Computed values

crystal & symmetry & method & result \\
\hline
ScMg$_{8}$Au$_{6}$ & R$\bar{3}$ & r2SCAN meta-GGA & zz component of the Au electric-field-gradient tensor in its principal axis system -10.9 ×10²¹ V/m²; EFG asymmetry (Au) 0.33 \\
Y2RhIr3 & R-3m & r2SCAN meta-GGA & zz component of the Ir electric-field-gradient tensor in its principal axis system -20.6 ×10²¹ V/m²; EFG asymmetry (Ir) 0.16 \\